Within r²SCAN+rVV10, monoclinic MoO₂I₂ (C2/c) (remark: doubtful: two programs disagree under rVV10) is found to have a shortest distance from O to its first shell of neighbours of 1.722 Å.
Within r²SCAN, monoclinic SiO₂ (P2₁/c) is found to have a shortest distance from O to its first shell of neighbours of 1.609 Å and a longest distance from O to its first shell of neighbours of 1.614 Å.
Within r²SCAN, Lu2Si2O7 (C2/m) is found to have a shortest distance from O to its first shell of neighbours of 1.622 Å and a longest distance from O to its first shell of neighbours of 1.633 Å.
Within r²SCAN, monoclinic BiSb₃O₈ (C2) is found to have a shortest distance from O to its first shell of neighbours of 1.977 Å and a longest distance from O to its first shell of neighbours of 2.206 Å.